With DFT (r2SCAN), we obtain for O in dilute solid solution in Sc2InN (space group No. 194) a heat of solution of oxygen on the nitrogen sublattice of -5.62 eV, a N-site substitutional solution enthalpy of O at solute saturation of 0.75 eV and a relaxation volume of O on the N site of -1.5 Å^3.
Calculations on O in dilute solid solution in Hf2N (dihafnium nitride) (space group No. 58) with DFT (r2SCAN) yield a heat of solution of oxygen on the nitrogen sublattice of -5.37 eV, a N-site substitutional solution enthalpy of O at solute saturation of 0.27 eV and a relaxation volume of O on the N site of -0.3 Å^3.
With DFT (r2SCAN), we obtain for O in dilute solid solution in Th2TiN3 (space group No. 71) a heat of solution of oxygen on the nitrogen sublattice of -5.24 eV, a N-site substitutional solution enthalpy of O at solute saturation of 0.78 eV and a relaxation volume of O on the N site of -0.7 Å^3.
Calculations on O in dilute solid solution in Sc6Hf2N7 (space group No. 212) with DFT (r2SCAN) yield a heat of solution of oxygen on the nitrogen sublattice of -6.62 eV, a N-site substitutional solution enthalpy of O at solute saturation of 0.39 eV and a relaxation volume of O on the N site of -1.1 Å^3.